Computed values

According to PBEsol on HSE06 geometries, F on O's site next to N on O's site in HfO2 (Pca21) (charge -1, spin 1/2, on the O site with 3 Hf at a mean 2.10 Å and the O site with 4 Hf at a mean 2.18 Å, about C1 symmetry, nucleus: O with 4 Hf at 2.11 to 2.21 Å, 2.14 Å from the atom with the most spin) (remark: this charge is never the stable one; the electron may be partly the host's own) has an isotropic ¹⁷O hyperfine coupling a of -5.11 MHz, an axial ¹⁷O hyperfine coupling b (A∥ = a + 2b) of -6.46 MHz, a quadrupole coupling eQVzz/h of ¹⁷O of 0.84 MHz and a net spin on the atom (in its Voronoi cell) of 0.087 electrons.

According to HSE06, the Ge_Al–O_N center in AlN (aluminium nitride) (charge -1, spin 1/2, about C1 symmetry, nucleus: O with 3 Al at 1.77 to 1.84 Å, part of the defect, 2.59 Å from the atom with the most spin) (remark: this charge is never the stable one) has an isotropic ¹⁷O hyperfine coupling a of 3.69 MHz, an axial ¹⁷O hyperfine coupling b (A∥ = a + 2b) of -3.66 MHz, a quadrupole coupling eQVzz/h of ¹⁷O of 4.03 MHz, a field-gradient asymmetry η of 0.28, a net spin on the atom (in its Voronoi cell) of 0.024 electrons and a net p spin on the atom (in its PAW sphere) of 0.012 electrons.

According to PBEsol on HSE06 geometries, the Ge_Si–Kᵢ center in alpha-quartz silicon(IV) oxide (P3₂21) (charge 0, spin 1/2, about C1 symmetry, nucleus: O with 1 Si at 1.59 Å and 1 Ge at 1.84 Å, 1.84 Å from the atom with the most spin) (remark: this charge is never the stable one) has an isotropic ¹⁷O hyperfine coupling a of -126 MHz, an axial ¹⁷O hyperfine coupling b (A∥ = a + 2b) of -27.0 MHz, a quadrupole coupling eQVzz/h of ¹⁷O of -4.13 MHz and a net spin on the atom (in its Voronoi cell) of 0.172 electrons.

According to PBEsol on HSE06 geometries, a Co_Ge center in rutile germanium(IV) oxide (P4₂/mnm) (charge 0, spin 1/2, about D2h symmetry, nucleus: O with 3 Ge at 1.87 to 1.91 Å, 3.35 Å from the atom with the most spin, mean of 4 alike) has an isotropic ¹⁷O hyperfine coupling a of -0.33 MHz, an axial ¹⁷O hyperfine coupling b (A∥ = a + 2b) of -1.05 MHz, a quadrupole coupling eQVzz/h of ¹⁷O of 7.77 MHz and a net spin on the atom (in its Voronoi cell) of 0.004 electrons.

At the PBEsol on HSE06 geometries level, vanadium (V, which isn't a vacancy) on Al's site in α-Al2O3 (R-3c) (charge -1, spin 3/2, about C3 symmetry, nucleus: O with 3 Al at 1.81 to 1.96 Å and 1 V at 2.08 Å, 2.08 Å from the atom with the most spin, mean of 3 alike) shows an isotropic ¹⁷O hyperfine coupling a of 0.97 MHz, an axial ¹⁷O hyperfine coupling b (A∥ = a + 2b) of 0.75 MHz, a quadrupole coupling eQVzz/h of ¹⁷O of 2.28 MHz and a net spin on the atom (in its Voronoi cell) of 0.040 electrons.

According to HSE06, N on O's site next to N on O's site in HfZrO4 (Pc) (polar orthorhombic phase, Hf and Zr in alternate (001) planes, charge +1, spin 1/2, on the O site with 1 Hf and 2 Zr at a mean 2.11 Å and the O site with 1 Hf and 2 Zr at a mean 2.11 Å, about C1 symmetry, nucleus: O with 2 Hf at 2.13 to 2.25 Å and 2 Zr at 2.13 to 2.26 Å, 3.13 Å from the atom with the most spin) has an isotropic ¹⁷O hyperfine coupling a of -4.04 MHz, an axial ¹⁷O hyperfine coupling b (A∥ = a + 2b) of -1.61 MHz, a quadrupole coupling eQVzz/h of ¹⁷O of -0.87 MHz, a field-gradient asymmetry η of 0.35, a net spin on the atom (in its Voronoi cell) of 0.006 electrons and a net p spin on the atom (in its PAW sphere) of 0.005 electrons.

At the HSE06 level, the Li_Ga–Ti_Ga center in β-gallium sesquioxide (charge +1, spin 1, on the Ga site with 4 O at a mean 1.84 Å and the Ga site with 6 O at a mean 2.00 Å, about C1 symmetry, nucleus: O with 3 Ga at 1.85 to 2.01 Å, 2.48 Å from the atom with the most spin) shows an isotropic ¹⁷O hyperfine coupling a of -18.0 MHz, an axial ¹⁷O hyperfine coupling b (A∥ = a + 2b) of -12.3 MHz, a quadrupole coupling eQVzz/h of ¹⁷O of 3.25 MHz, a field-gradient asymmetry η of 0.11, a net spin on the atom (in its Voronoi cell) of 0.139 electrons and a net s spin on the atom (in its PAW sphere) of 0.005 electrons.

According to PBEsol on HSE06 geometries, the O_N–S_N center in BN (boron nitride) (F4̄3m) (charge +1, spin 1/2, about Cs symmetry, nucleus: O with 3 B at 1.54 to 1.55 Å, part of the defect, 2.11 Å from the atom with the most spin) (remark: this charge is never the stable one) has an isotropic ¹⁷O hyperfine coupling a of -199 MHz, an axial ¹⁷O hyperfine coupling b (A∥ = a + 2b) of -7.95 MHz, a quadrupole coupling eQVzz/h of ¹⁷O of 6.26 MHz and a net spin on the atom (in its Voronoi cell) of 0.071 electrons.

At the r2SCAN on HSE06 geometries level, a Ni_Zr center in monoclinic zirconium(IV) oxide (charge -2, spin 1, about C1 symmetry, nucleus: O with 3 Zr at 2.11 to 2.21 Å and 1 Ni at 2.21 Å, 2.21 Å from the atom with the most spin) (remark: in a test radical the isotropic part was over 25% off the all-electron value) shows an isotropic ¹⁷O hyperfine coupling a of -16.9 MHz and an axial ¹⁷O hyperfine coupling b (A∥ = a + 2b) of -3.34 MHz.

According to r2SCAN on HSE06 geometries, a Co_Sn center in rutile tin(IV) oxide (P4₂/mnm) (charge -1, spin 2, about D2h symmetry, nucleus: O with 3 Sn at 2.06 to 2.07 Å, 4.65 Å from the atom with the most spin, mean of 2 alike) (remark: in a test radical the isotropic part was over 25% off the all-electron value) has an isotropic ¹⁷O hyperfine coupling a of -2.15 MHz and an axial ¹⁷O hyperfine coupling b (A∥ = a + 2b) of -0.45 MHz.

According to PBEsol on HSE06 geometries, a Hf_Mg center in MgO (magnesium monoxide) (charge 0, spin 1, about C2h symmetry, nucleus: O with 5 Mg at 2.02 to 2.18 Å and 1 Hf at 2.22 Å, 2.22 Å from the atom with the most spin, mean of 2 alike) (remark: another electronic state than HSE06's; not a gapped ground state in this method) has an isotropic ¹⁷O hyperfine coupling a of -19.5 MHz, an axial ¹⁷O hyperfine coupling b (A∥ = a + 2b) of 1.66 MHz, a quadrupole coupling eQVzz/h of ¹⁷O of 0.10 MHz and a net spin on the atom (in its Voronoi cell) of 0.071 electrons.

At the HSE06 level, a V_O center in rutile titanium(IV) oxide (charge 0, spin 1, about C1 symmetry, nucleus: O with 3 Ti at 1.87 to 2.00 Å, 9.32 Å from the atom with the most spin) shows an isotropic ¹⁷O hyperfine coupling a of 3.55 MHz, an axial ¹⁷O hyperfine coupling b (A∥ = a + 2b) of -1.66 MHz, a net spin on the atom (in its Voronoi cell) of 0.014 electrons, a net s spin on the atom (in its PAW sphere) of -0.001 electrons and a net p spin on the atom (in its PAW sphere) of -0.010 electrons.

According to r2SCAN on HSE06 geometries, the Al_La–N_O center in hexagonal lanthanum sesquioxide (charge +2, spin 1/2, on the O site with 4 La at a mean 2.39 Å, about C1 symmetry, nucleus: O with 5 La at 2.42 to 2.98 Å, 3.14 Å from the atom with the most spin) (remark: in a test radical the isotropic part was over 25% off the all-electron value) has an isotropic ¹⁷O hyperfine coupling a of -7.85 MHz and an axial ¹⁷O hyperfine coupling b (A∥ = a + 2b) of -4.69 MHz.

At the DD-PBE0 on HSE06 geometries level, a V_Zr center in zircon-type ZrSiO₄ (charge -1, spin 1/2, about C1 symmetry, nucleus: O with 1 Si at 1.61 Å and 2 Zr at 2.14 to 2.29 Å, 2.75 Å from the atom with the most spin) (remark: this charge is never the stable one; the state is in doubt) shows an isotropic ¹⁷O hyperfine coupling a of -1.18 MHz, an axial ¹⁷O hyperfine coupling b (A∥ = a + 2b) of -4.02 MHz, a quadrupole coupling eQVzz/h of ¹⁷O of -2.83 MHz and a net spin on the atom (in its Voronoi cell) of 0.020 electrons.

At the HSE06 level, the Al_Y–Hᵢ center in cubic yttrium sesquioxide (charge 0, spin 1/2, on the Y site with 6 O at a mean 2.28 Å, about C1 symmetry, nucleus: O with 4 Y at 2.25 to 2.29 Å, 2.59 Å from the atom with the most spin) (remark: this charge is never the stable one) shows an isotropic ¹⁷O hyperfine coupling a of -11.8 MHz, an axial ¹⁷O hyperfine coupling b (A∥ = a + 2b) of -6.41 MHz, a quadrupole coupling eQVzz/h of ¹⁷O of -0.81 MHz, a field-gradient asymmetry η of 0.25, a net spin on the atom (in its Voronoi cell) of 0.036 electrons and a net s spin on the atom (in its PAW sphere) of 0.002 electrons.

At the DD-PBE0 on HSE06 geometries level, W on Ga's site in InGaZnO4 (P2/m) (Ga and Zn ordered in rows, charge +1, spin 1, about Cs symmetry, nucleus: O with 1 W at 2.03 Å and 3 In at 2.21 to 2.26 Å, 2.03 Å from the atom with the most spin) shows an isotropic ¹⁷O hyperfine coupling a of 0.41 MHz, an axial ¹⁷O hyperfine coupling b (A∥ = a + 2b) of 3.09 MHz, a quadrupole coupling eQVzz/h of ¹⁷O of -0.91 MHz and a net spin on the atom (in its Voronoi cell) of 0.100 electrons.

At the r2SCAN on HSE06 geometries level, a S_O center in ZnO (zinc monoxide) (charge +1, spin 1/2, about C1 symmetry, nucleus: O with 4 Zn at 1.94 to 1.99 Å, 3.28 Å from the atom with the most spin) (remark: this charge is never the stable one; not fully relaxed; probably depends on the cell's size; sensitive to the k-mesh; in a test radical the isotropic part was over 25% off the all-electron value) shows an isotropic ¹⁷O hyperfine coupling a of -2.69 MHz and an axial ¹⁷O hyperfine coupling b (A∥ = a + 2b) of -3.62 MHz.

According to r2SCAN on HSE06 geometries, the Zn_In–Fᵢ center in bixbyite diindium trioxide (Ia3̄) (charge -1, spin 1/2, on the In site with 6 O at a mean 2.18 Å, about C1 symmetry, nucleus: O with 1 Zn at 2.01 Å and 2 In at 2.20 to 2.27 Å, with the most spin) (remark: in a test radical the isotropic part was over 25% off the all-electron value) has an isotropic ¹⁷O hyperfine coupling a of -103 MHz and an axial ¹⁷O hyperfine coupling b (A∥ = a + 2b) of -122 MHz.